Calculated properties

| Compound | Space group | System | Method | Remark | Highest-frequency Γ mode without LO–TO splitting [cm⁻¹] |
|---|---|---|---|---|---|
| TiSi | No. 65 | -1.5% biaxial strain in the (001) plane | r²SCAN | without LO-TO splitting | 367 |
| Li2SrTaNbS7 | No. 65 | - | MACE-MPA-0 (machine-learned potential) | doubtful: it relaxed to a cell whose proportions differ from the given one's by over 8%; without LO-TO splitting | 427 |